formula; space group; functional; result
BaSnGe3O9; P-6c2; r2SCAN; CBM effective mass 0.40 m_e
Re6CoPd; P-6m2; r2SCAN; "N_5d(E_F) of Re in states/(eV·Re atom) 0.41; N_3d(E_F) of Co in states/(eV·Co atom) 0.91; N_4d(E_F) of Pd in states/(eV·Pd atom) 0.14"
La6Rh4Ag; Cmcm, No. 63; r2SCAN; theoretical bandgap 0.00 eV
Fe5Ge3O12; Fdd2, No. 43; r²SCAN+U shifted to the HSE06 gap; "refractive index in the long-wavelength limit 2.05; high-frequency dielectric constant 4.20; RI at 589 nm 2.00; long-wavelength refractive-index anisotropy 0.016; Δn at 589 nm 0.028; direct absorption edge (α = 1 μm⁻¹) 1.67 eV"
Ti4Rh3Pd2; C2/m, No. 12; r2SCAN; "λ at the reflectance dip 620 nm; R_min at the reflectivity dip 52 %"
La3Au3Zn; C2/m, No. 12; r2SCAN; "mean net atomic charge of La from Bader analysis 1.48 e; mean net atomic charge of Au from Bader analysis -1.43 e; mean net atomic charge of Zn from Bader analysis -0.14 e"
RaCoOsO6; P312, No. 149; r²SCAN+U; "d_NN(Os–O) 1.88 Å; d_NN(Co–O) 1.89 Å; d_NN(Ra–O) 2.75 Å"
Ca2CuZn; P4/mmm, No. 123; r2SCAN; "bare plasma frequency ω_pl 5.95 eV; √⟨v_F²⟩ 6.48 ×10⁵ m/s; bulk resistivity × electron mean free path 10.4 ×10⁻¹⁶ Ω m²; lowest Drude plasma frequency 5.93 eV; plasma frequency along the direction where it is highest 6.00 eV; resistivity scaling figure of merit ρλ for the best axis 10.3 ×10⁻¹⁶ Ω m²"
NiPd3Se8; C2/m; r²SCAN+rVV10; "R at λ = 450 nm 66 %; R at λ = 550 nm 69 %; R at λ = 633 nm 66 %; R at λ = 650 nm 65 %"
V4SiC3; P63/mmc, No. 194; r2SCAN; "N_3d(E_F) of V in states/(eV·V atom) 1.20; N_3p(E_F) of Si in states/(eV·Si atom) 0.34; N_2p(E_F) of C in states/(eV·C atom) 0.12"
C22H24O6S2; P-1, No. 2; r²SCAN+rVV10; "number of electrons in occupied 3p states per S atom 4.0; occupied S 3p band centre relative to the VBM -2.24 eV"
Fe2ScOsO8; Cmmm, No. 65; r²SCAN+U; "hole eff. mass (b direction) 1.7 m_e; hole mass along the a-axis 2.3 m_e; hole effective mass along the c axis 2.9 m_e"